Simulation summary

Q: What does DFT-PBEsol give for tetragonal intermetallic YTiNbIr2 (I-4m2)?
A: The bulk modulus is 170 GPa.